DFT results

| compound | symmetry | case | functional | remark | ballistic conductance per width (Fermi level shifted by -0.2 eV) [G₀/nm] | ballistic conductance per width (Fermi level shifted by -0.1 eV) [G₀/nm] | ballistic conductance per width (Fermi level shifted by +0.1 eV) [G₀/nm] | ballistic conductance per width (Fermi level shifted by +0.2 eV) [G₀/nm] |
|---|---|---|---|---|---|---|---|---|
| Nb | Im-3m, no. 229 | unsupported (110) film with a thickness of 0.47 nm, made, 2-atomic-layer film with current flowing along [001] at 300 K | PBEsol + non-self-consistent spin-orbit coupling on rescaled r²SCAN geometries | not checked against measurements | 12.4 | 13.0 | 11.6 | 11.0 |